[PBEsol] Ge₃Ni₂Pt₄ (Amm2, orthorhombic), +1% axial strain along [001] at fixed cross-section: calculated band-gap energy = 0.00 eV